First-principles data

Crystal  Case  Functional  Remark  Result
an adlayer of CO on Si/Ti-terminated Ti5Si3(0001)  1.44 nm² cell  rev-vdW-DF2  not checked against measurements; the surface itself rearranges; at best metastable in rev-vdW-DF2  mean adsorption energy per adsorbate at 15.3 per nm² (negative values mean binding) -0.90 eV
layer of adsorbed CH3 on the Al/Cu-terminated (001) facet of η2-CuAl (lattice axes ordered b < c < a)  1.23 nm² cell  RPBE//rev-vdW-DF2  not checked against measurements; the surface itself rearranges  mean adsorption energy per adsorbate at 9.7 per nm² (negative values mean binding) -1.28 eV